| crystal | system | theory | mean N–Si distance over 3 neighbors of the defect N atom in a 64-site cell with one k-point [Å] | mean C–Si distance over 3 neighbors of the defect C atom in a 64-site cell with one k-point [Å] |
|---|---|---|---|---|
| diamond cubic elemental silicon | Cᵢ–Nᵢ complex, charge -1, Cs symmetry | RPBE at r2SCAN's lattice | 1.754 | 1.790 |